Relaxed structures from a DFT study of a free-standing (0001) film of 7 cation layers cut from wurtzite (P63mc) AlN; 2×2 cell, with 3 × (OH⁻ added on the positive face and H⁺ added on the negative face), doped with 1 In for Al per 33 Å² cell

They can include metastable forms, forms that only their symmetry keeps from distorting, and reference structures, such as a clean host or a free molecule. Many lattices were held, and may come from another functional. Learned potentials proposed many of the starting structures, and made any amorphous part.

A film (27 Al, 6 H, 1 In, 28 N and 3 O atoms), relaxed in r2SCAN+rVV10:
65
Lattice="6.2034 0 0 3.1017 5.3723 0 0 0 32.9" pbc="T T F"
H 1.541 0.89 6.982
H 4.664 0.89 6.983
H 6.204 3.559 6.983
N 1.552 0.884 8.005
N 4.652 0.884 8.006
N 3.102 3.571 8.027
N 6.204 3.572 8.006
Al 3.102 1.847 8.574
Al 6.204 1.78 8.605
Al 4.595 4.433 8.574
Al 7.812 4.433 8.575
N 3.102 1.764 10.463
N 6.204 1.78 10.462
N 4.666 4.474 10.464
N 7.741 4.474 10.465
Al 3.102 3.57 11.049
Al 1.56 0.88 11.092
Al 4.644 0.88 11.091
Al 6.203 3.581 11.091
N 3.102 3.569 12.945
N 1.55 0.885 12.967
N 4.654 0.886 12.965
N 6.203 3.568 12.964
Al 3.102 1.784 13.577
Al 6.204 1.78 13.58
Al 4.649 4.463 13.575
Al 7.758 4.463 13.569
N 7.755 4.464 15.445
N 3.102 1.78 15.46
N 6.204 1.78 15.456
N 4.65 4.464 15.456
Al 1.548 0.883 16.072
Al 4.657 0.878 16.066
Al 3.096 3.574 16.072
Al 6.207 3.572 16.066
N 4.662 0.873 17.943
N 6.21 3.573 17.944
N 1.547 0.881 17.953
N 3.089 3.577 17.953
Al 3.114 1.776 18.528
Al 6.197 1.79 18.57
Al 4.657 4.453 18.555
Al 7.742 4.468 18.602
N 3.133 1.772 20.385
N 6.202 1.797 20.447
N 4.652 4.439 20.425
N 7.741 4.469 20.521
Al 1.575 0.884 20.945
Al 3.103 3.536 20.991
Al 4.663 0.913 21.097
Al 6.18 3.564 21.182
N 1.649 0.865 22.741
O 3.206 3.433 22.791
O 4.671 1.083 22.896
N 6.011 3.529 23.092
Al 4.49 4.555 23.455
Al 6.477 1.711 23.745
Al 2.967 1.792 23.701
In 7.629 4.488 24.224
O 1.599 2.486 24.789
N 3.339 5.333 24.769
N 3.563 0.809 25.282
H 4.352 1.167 25.814
H 3.482 5.34 25.774
H 2.771 0.812 25.918

A film (27 Al, 6 H, 1 In, 28 N and 3 O atoms), relaxed in r2SCAN+rVV10:
65
Lattice="6.2034 0 0 3.1017 5.3723 0 0 0 32.9" pbc="T T F"
H 1.537 0.868 7.001
H 4.662 0.868 7.001
H 6.201 3.535 7.001
N 1.549 0.861 8.024
N 4.65 0.861 8.024
N 3.1 3.548 8.043
N 6.201 3.549 8.024
Al 3.1 1.824 8.591
Al 6.201 1.758 8.624
Al 4.592 4.41 8.591
Al 7.81 4.41 8.591
N 3.099 1.741 10.481
N 6.201 1.758 10.481
N 4.663 4.451 10.482
N 7.738 4.451 10.481
Al 1.557 0.857 11.108
Al 4.641 0.856 11.109
Al 3.099 3.547 11.068
Al 6.201 3.559 11.109
N 1.546 0.865 12.983
N 4.651 0.862 12.984
N 3.098 3.548 12.964
N 6.199 3.547 12.984
Al 3.099 1.761 13.594
Al 6.199 1.758 13.599
Al 4.644 4.444 13.59
Al 7.754 4.441 13.593
N 3.1 1.756 15.476
N 6.197 1.757 15.475
N 4.643 4.448 15.469
N 7.751 4.439 15.474
Al 1.545 0.865 16.091
Al 4.651 0.857 16.091
Al 3.101 3.546 16.09
Al 6.191 3.55 16.082
N 4.657 0.846 17.973
N 1.542 0.874 17.973
N 3.105 3.541 17.97
N 6.179 3.553 17.956
Al 3.109 1.747 18.577
Al 6.193 1.774 18.593
Al 7.74 4.415 18.567
Al 4.644 4.459 18.596
N 7.737 4.365 20.435
N 3.143 1.732 20.455
N 6.181 1.796 20.476
N 4.627 4.492 20.485
Al 4.687 0.783 21.02
Al 3.108 3.518 21.028
Al 1.55 0.939 21.091
Al 6.163 3.578 21.154
O 4.944 0.422 22.712
O 3.303 3.437 22.822
N 1.586 1.049 22.938
N 6.006 3.765 23.047
Al 4.465 4.668 23.473
Al 2.684 2.15 23.937
In 5.994 1.814 24.02
Al 7.333 4.72 23.969
N 3.972 1.098 24.885
O 7.864 3.252 24.899
N 3.834 5.1 25.192
H 3.243 4.477 25.736
H 1.408 0.153 25.821
H 3.894 1.17 25.899

A film (27 Al, 6 H, 1 In, 28 N and 3 O atoms), relaxed in r2SCAN+rVV10:
65
Lattice="6.2034 0 0 3.1017 5.3723 0 0 0 32.9" pbc="T T F"
H 1.544 0.891 6.981
H 4.67 0.89 6.981
H 6.209 3.559 6.982
N 1.557 0.884 8.003
N 4.657 0.884 8.004
N 3.107 3.571 8.024
N 6.208 3.573 8.004
Al 3.107 1.847 8.571
Al 6.209 1.781 8.604
Al 4.599 4.433 8.571
Al 7.817 4.433 8.572
N 3.106 1.765 10.461
N 6.208 1.78 10.461
N 4.671 4.475 10.462
N 7.746 4.475 10.463
Al 3.107 3.571 11.049
Al 1.565 0.88 11.09
Al 4.648 0.881 11.089
Al 6.208 3.582 11.089
N 3.107 3.57 12.945
N 1.555 0.886 12.965
N 4.658 0.886 12.964
N 6.207 3.569 12.963
Al 3.107 1.784 13.577
Al 6.208 1.781 13.578
Al 4.654 4.464 13.574
Al 7.763 4.464 13.569
N 7.761 4.463 15.447
N 3.107 1.779 15.462
N 6.208 1.78 15.454
N 4.657 4.465 15.456
Al 1.55 0.884 16.073
Al 4.663 0.878 16.068
Al 3.104 3.573 16.073
Al 6.212 3.57 16.068
N 4.669 0.87 17.947
N 6.216 3.569 17.946
N 1.544 0.884 17.954
N 3.104 3.572 17.953
Al 3.116 1.768 18.525
Al 6.197 1.791 18.588
Al 4.669 4.459 18.557
Al 7.753 4.46 18.592
N 3.13 1.755 20.377
N 4.675 4.453 20.426
N 6.187 1.803 20.481
N 7.766 4.448 20.499
Al 1.568 0.893 20.98
Al 3.135 3.523 20.963
Al 4.646 0.878 21.089
Al 6.205 3.585 21.19
O 3.321 3.383 22.732
N 1.652 0.871 22.775
O 4.534 0.875 22.889
N 6.128 3.743 23.126
Al 4.481 4.571 23.45
Al 2.983 1.764 23.697
In 6.346 1.798 23.965
Al 7.663 4.498 24.146
O 1.893 2.816 24.789
N 3.216 5.174 24.78
N 3.502 0.451 25.185
H 2.636 0.215 25.669
H 3.244 4.958 25.772
H 4.066 0.876 25.919

A bulk crystal (InN), relaxed in r2SCAN+rVV10 with the lattice free:
{"group": "P6_3mc", "cell": {"a": 3.539, "c": 5.708}, "sites": [["In", "2b", "1/3", "2/3", 0.0003], ["N", "2b", "1/3", "2/3", 0.3797]]}

A film (27 Al, 6 H, 1 In, 28 N and 3 O atoms), relaxed in r2SCAN+rVV10:
65
Lattice="6.2034 0 0 3.1017 5.3723 0 0 0 32.9" pbc="T T F"
H 1.537 0.91 6.982
H 4.66 0.923 6.98
H 6.189 3.571 6.98
N 1.55 0.902 8.004
N 4.649 0.904 8.002
N 3.102 3.587 8.024
N 6.199 3.589 8.003
Al 6.202 1.798 8.607
Al 3.098 1.864 8.574
Al 4.592 4.452 8.574
Al 7.81 4.451 8.561
N 7.736 4.495 10.447
N 3.096 1.783 10.465
N 6.202 1.799 10.464
N 4.662 4.497 10.465
Al 3.093 3.593 11.042
Al 1.556 0.9 11.104
Al 4.64 0.895 11.084
Al 6.204 3.604 11.083
N 3.09 3.596 12.933
N 1.546 0.907 12.992
N 4.65 0.898 12.954
N 6.208 3.596 12.953
Al 3.114 1.815 13.567
Al 6.183 1.812 13.57
Al 4.645 4.466 13.564
Al 7.754 4.486 13.589
N 3.215 1.873 15.433
N 6.081 1.874 15.429
N 4.647 4.351 15.428
N 7.752 4.49 15.497
Al 4.652 0.916 16.117
Al 3.103 3.593 16.122
Al 6.194 3.592 16.117
In 1.543 0.906 16.182
N 4.66 0.909 18.023
N 3.095 3.6 18.034
N 6.205 3.6 18.023
N 1.543 0.906 18.279
Al 3.133 1.814 18.682
Al 6.173 1.834 18.724
Al 4.658 4.452 18.713
Al 7.743 4.498 18.691
N 3.141 1.806 20.532
N 6.188 1.844 20.595
N 4.658 4.446 20.579
N 7.745 4.506 20.626
Al 1.565 0.91 21.056
Al 3.097 3.566 21.13
Al 4.663 0.947 21.237
Al 6.196 3.601 21.34
N 1.605 0.881 22.863
O 3.178 3.454 22.92
O 4.656 1.135 23.028
N 6.104 3.621 23.268
Al 4.472 4.568 23.578
Al 2.977 1.724 23.802
Al 6.452 1.737 23.86
Al 7.671 4.345 24.309
N 3.163 5.291 24.823
O 1.683 2.61 24.858
N 3.494 0.383 25.239
H 2.655 0.171 25.78
H 3.279 5.267 25.834
H 4.109 0.826 25.92

A film (27 Al, 6 H, 1 In, 28 N and 3 O atoms), relaxed in r2SCAN+rVV10:
65
Lattice="6.2034 0 0 3.1017 5.3723 0 0 0 32.9" pbc="T T F"
H 1.549 0.915 6.977
H 4.674 0.9 6.98
H 6.226 3.561 6.978
N 1.561 0.896 8
N 4.661 0.894 8.003
N 3.108 3.579 8.022
N 6.214 3.58 8.001
Al 6.211 1.789 8.605
Al 3.112 1.856 8.571
Al 4.604 4.443 8.558
Al 7.821 4.444 8.572
N 4.678 4.485 10.444
N 3.115 1.774 10.463
N 6.213 1.789 10.463
N 7.753 4.487 10.464
Al 3.119 3.584 11.039
Al 1.572 0.885 11.082
Al 4.655 0.891 11.102
Al 6.209 3.594 11.081
N 3.125 3.586 12.931
N 1.563 0.887 12.953
N 4.667 0.898 12.989
N 6.206 3.586 12.951
Al 3.098 1.806 13.565
Al 6.234 1.802 13.569
Al 4.662 4.476 13.592
Al 7.771 4.455 13.556
N 2.999 1.862 15.431
N 6.338 1.863 15.428
N 7.77 4.338 15.416
N 4.665 4.479 15.505
Al 1.564 0.909 16.121
Al 3.103 3.581 16.121
Al 6.231 3.581 16.116
In 4.672 0.89 16.17
N 1.561 0.905 18.033
N 3.101 3.592 18.034
N 6.229 3.592 18.023
N 4.678 0.895 18.261
Al 3.105 1.806 18.681
Al 6.233 1.826 18.722
Al 4.672 4.472 18.651
Al 7.757 4.464 18.751
N 3.121 1.801 20.533
N 4.673 4.457 20.541
N 6.23 1.839 20.596
N 7.759 4.486 20.663
Al 1.578 0.898 21.092
Al 3.118 3.561 21.13
Al 4.675 0.944 21.209
Al 6.208 3.596 21.342
N 1.624 0.859 22.887
O 3.21 3.439 22.92
O 4.673 1.123 23.011
N 6.114 3.607 23.273
Al 4.487 4.551 23.599
Al 3.001 1.716 23.8
Al 6.466 1.724 23.863
Al 7.68 4.337 24.309
N 3.17 5.28 24.83
O 1.702 2.604 24.855
N 3.514 0.382 25.24
H 2.671 0.182 25.778
H 3.273 5.253 25.842
H 4.133 0.817 25.923

A film (27 Al, 6 H, 1 In, 28 N and 3 O atoms), relaxed in r2SCAN+rVV10:
65
Lattice="6.2034 0 0 3.1017 5.3723 0 0 0 33" pbc="T T F"
H 4.646 1.09 7.018
H 3.253 3.502 7.018
H 6.038 3.501 7.019
N 4.646 1.075 8.036
N 3.24 3.51 8.036
N 6.052 3.51 8.036
N 1.544 0.907 8.207
Al 3.048 1.775 8.708
Al 6.243 1.775 8.709
Al 4.646 4.543 8.708
In 7.748 4.489 8.681
N 3.116 1.813 10.612
N 6.177 1.812 10.613
N 4.646 4.464 10.612
N 7.748 4.487 10.782
Al 1.545 0.905 11.199
Al 4.646 0.93 11.29
Al 3.117 3.579 11.29
Al 6.176 3.579 11.29
N 1.546 0.905 13.111
N 4.646 0.915 13.162
N 3.105 3.585 13.162
N 6.189 3.586 13.161
Al 3.09 1.796 13.771
Al 6.204 1.797 13.766
Al 4.647 4.493 13.768
Al 7.749 4.486 13.753
N 6.203 1.798 15.644
N 4.646 4.489 15.648
N 7.749 4.485 15.633
N 3.093 1.797 15.653
Al 1.542 0.902 16.271
Al 4.652 0.898 16.255
Al 3.091 3.595 16.26
Al 6.203 3.592 16.254
N 4.657 0.897 18.133
N 3.086 3.597 18.144
N 6.206 3.595 18.132
N 1.539 0.9 18.151
Al 3.107 1.795 18.72
Al 4.654 4.471 18.75
Al 6.191 1.814 18.764
Al 7.737 4.491 18.789
N 3.119 1.788 20.576
N 6.195 1.828 20.641
N 4.653 4.455 20.623
N 7.74 4.498 20.706
Al 1.559 0.902 21.137
Al 3.096 3.555 21.174
Al 4.656 0.94 21.285
Al 6.19 3.593 21.39
N 1.601 0.872 22.935
O 3.182 3.44 22.967
O 4.651 1.129 23.079
N 6.096 3.612 23.322
Al 4.464 4.556 23.638
Al 2.975 1.722 23.859
Al 6.445 1.731 23.92
Al 7.658 4.342 24.364
O 1.677 2.609 24.914
N 3.151 5.281 24.879
N 3.487 0.382 25.297
H 2.645 0.176 25.834
H 3.261 5.249 25.89
H 4.104 0.818 25.982

A film (27 Al, 6 H, 1 In, 28 N and 3 O atoms), relaxed in r2SCAN+rVV10:
65
Lattice="6.2034 0 0 3.1017 5.3723 0 0 0 32.9" pbc="T T F"
H 4.643 1.155 6.976
H 5.968 3.449 6.976
H 1.543 0.892 7.108
N 3.262 3.482 7.931
N 4.655 1.048 7.988
N 6.067 3.493 7.988
N 1.554 0.886 8.132
In 7.814 4.435 8.554
Al 6.195 1.788 8.695
Al 3.116 1.852 8.658
Al 4.6 4.423 8.658
N 3.109 1.775 10.56
N 6.201 1.786 10.561
N 4.664 4.469 10.56
N 7.749 4.474 10.709
Al 1.562 0.883 11.192
Al 4.647 0.895 11.229
Al 3.114 3.568 11.205
Al 6.195 3.578 11.229
N 1.553 0.889 13.079
N 4.656 0.901 13.104
N 3.114 3.568 13.091
N 6.196 3.569 13.103
Al 3.103 1.786 13.716
Al 6.208 1.784 13.716
Al 4.652 4.47 13.714
Al 7.759 4.469 13.69
N 3.102 1.783 15.598
N 6.21 1.783 15.591
N 4.654 4.471 15.593
N 7.758 4.47 15.572
Al 1.55 0.887 16.213
Al 4.66 0.882 16.199
Al 3.098 3.58 16.205
Al 6.212 3.577 16.198
N 1.549 0.884 18.093
N 4.666 0.88 18.077
N 3.094 3.581 18.088
N 6.216 3.579 18.076
Al 3.117 1.778 18.663
Al 6.2 1.798 18.707
Al 4.664 4.455 18.692
Al 7.747 4.475 18.733
N 3.129 1.77 20.519
N 6.206 1.81 20.583
N 4.663 4.437 20.565
N 7.75 4.479 20.649
Al 1.569 0.883 21.079
Al 3.106 3.537 21.117
Al 4.667 0.922 21.228
Al 6.2 3.575 21.333
N 1.612 0.853 22.877
O 3.192 3.421 22.91
O 4.662 1.11 23.022
N 6.106 3.592 23.265
Al 4.474 4.536 23.58
Al 2.985 1.703 23.802
Al 6.455 1.711 23.863
Al 7.668 4.322 24.306
N 3.162 5.261 24.821
O 1.688 2.59 24.857
N 3.498 0.362 25.24
H 2.656 0.156 25.776
H 3.272 5.228 25.833
H 4.115 0.798 25.924
